DFT results

1. ordered PtGe0.5Si0.5(100) slab [No. 31], slab thickness = 7.3 Å: r2SCAN meta-GGA avg. NN distance rNN 2.402 Å, separation of the film's two opposite outermost atomic planes 5.837 Å, minimum interatomic distance 2.339 Å